Calculated properties

hydroxylated wurtzite ZnO(0001) surface with 5.6 OH per nm² in bridge sites, surface Zn atom (bonded to 4 O; 1.3 Å below the adsorbate-free surface's top heavy atom; one of 4 alike) beside intact adsorbed SiF4, coverage 0.92 × 10¹⁴ cm⁻²
functional: r2SCAN ΔSCF on r2SCAN+rVV10 geometries
remark: its lab check passed, but had no case like this; the slab has an unscreened polarization field; the slab's own field lowers the top's lines by roughly 0.2 eV against the substrate's; its calibration, in a metal, may not carry over; a bond of the surface opens
core-level Zn 2p3/2 binding energy (from the vacuum level of the adsorbate-free surface, calibrated to one measured line): 1024.45 eV